First-principles data

Si(100)-(2×1) with the dangling bond of every dimer atom saturated by one Cl, surface Si atom (bonded to 3 Si, and to I of the adsorbate; 1.9 Å below the adsorbate-free surface's top heavy atom) beside reacted TiI4 (split into ClI3Ti (with Cl from the slab, with no bond to the surface) and I (on Si)), coverage 0.85 × 10¹⁴ cm⁻² by PBEsol ΔSCF on r2SCAN+rVV10 geometries (remark: its lab check passed, but had no case like this; other products may be lower) => EB(Si 2p3/2) (adsorbate-free surface E_vac = 0, calibrated to one experimental line) 105.56 eV, Si 2p3/2 BE shift from the substrate signal 0.55 eV